Ca2Cu5Al5 [Pmmm] | r²SCAN | shear elastic modulus: 61.7 GPa | E-modulus: 151 GPa | ν: 0.23 | mass density: 4.48 g/cm^3 | bulk modulus B: 91.1 GPa | A^U: 0.09
VCo [Pm-3m] | r²SCAN | shear elastic modulus: 105 GPa | E-modulus: 270 GPa | ν: 0.29 | mass density: 7.57 g/cm^3 | bulk modulus B: 210 GPa | A^U: 0.17